First-principles data

We ran r2SCAN+rVV10 on a loss peak (mostly the antisymmetric deformation of CH3 bonded to Si) in the infrared difference spectrum (after less before, reacting groups only, field normal to the surface, 20 cm-1 line width) of the step O-SiMe3* + AlMe3 → O-AlMe2* + SiMe4 (earlier: SiMe3(NMe2) binds at O-H and loses NMe2 as HNMe2) on SiO₂(101) (α-cristobalite, 4.9 single silanols/nm²) (supercell cross-section 1.6 nm²) (remark: such values missed their lab check in r2SCAN+rVV10; the product may have lower forms) and found that its harmonic normal-mode frequency is 1464 cm^-1.
When a zinc–nitrogen defect pair (ZnIn–NO) in c-In₂O₃ (charge +3, C1 symmetry, local vibrational mode: the 2nd highest of 3, an asymmetric O-N-O stretch) is calculated with PBEsol at r2SCAN's lattice (remark: its lab check passed, but had no case like this), the mode frequency (harmonic) is 971 cm^-1.
When the band of the skeletal bend at CH bonded to two C and Ru (mixed with the antisymmetric Ru-C stretch of CH bonded to two C and Ru; the lower in wavenumber of 2 such; 2 modes per cell) at the reacting site after the step N-H* + RuCp2 → N-Ru(C5H5)* + CpH on NH₂/NH-terminated β-Si₃N₄(0001) (6.0 NH₂ nm⁻², 6.0 NH nm⁻²) (supercell cross-section 1.5 nm²) is calculated with r2SCAN+rVV10 (remark: such values missed their lab check in r2SCAN+rVV10; the product may have lower forms), the intensity-weighted band center in the harmonic approximation is 584 cm^-1 and the harmonic freq. (deuterated, H → D) is 518 cm^-1.
When the band of the Si-H stretch of SiH bonded to two Si and Sn (one mode per cell) at the reacting site after the step H* + H* → H2(g) (at neighbouring atoms of two dimers in one row (Si-H and Sn-H)) on H/Si(001)-(2×1) (supercell cross-section 2.4 nm²) is calculated with rev-vdW-DF2 (remark: the product may have lower forms), the harmonic normal-mode frequency is 2054 cm^-1.